Computed values

Calculations on cubic PdS2 with r2SCAN meta-GGA (remark: elastically unstable) yield a density of 5.44 g/cm³. Measurements on PdS2 (Pbca) find a density of 4.91 g/cm³. Calculations on GaCrVC (P-6m2) with r2SCAN meta-GGA yield a computed band gap of 0.00 eV. With r2SCAN+rVV10, we obtain for Sb3Se4 (C2/m) an interband ε2 (0.5 eV) of 9.3, an interband ε2 (0.75 eV) of 9.4, an interband ε2 (1 eV) of 13, an interband ε2 (1.25 eV) of 29, an interband ε2 (1.5 eV) of 34 and an interband ε2 (2 eV) of 28. With r2SCAN meta-GGA, we obtain for Pt2Cu3Zn (Cmmm) an electrons per atom (filled shells, Pt 5d) of 9.3, a band centre from the Fermi level (filled shells, Pt 5d) of -3.29 eV, an electrons per atom (filled shells, Cu 3d) of 9.8, a band centre from the Fermi level (filled shells, Cu 3d) of -2.70 eV, an electrons per atom (filled shells, Zn 3d) of 10 and a band centre from the Fermi level (filled shells, Zn 3d) of -7.47 eV. With r2SCAN meta-GGA, we obtain for La4S7 (I-42m) a bulk modulus of 78 GPa. With r2SCAN meta-GGA, we obtain for GaPt2MgBa (I-4m2) a quadrupole coupling size (Mg) of 2.90 MHz and a highest NQR line (Mg) of 0.870 MHz. Calculations on Ta2CrO6 (P-1) with r2SCAN+U shifted to the HSE06 gap yield a refractive index at long wavelengths of 2.77, an electronic permittivity of 7.65, a refractive index at 589 nm of 1.77, a birefringence at long wavelengths of 0.414, a birefringence at 589 nm of 1.580 and an onset of direct absorption at 1 per μm of 1.28 eV. With r2SCAN+rVV10, we obtain for CuH4P2O4 (P2_1/c) an electron mass (at 13° from the normal to the bc plane) of 7.0 m_e, an electron mass (at 13° from c) of 8.5 m_e and an electron mass (along b) of 15 m_e.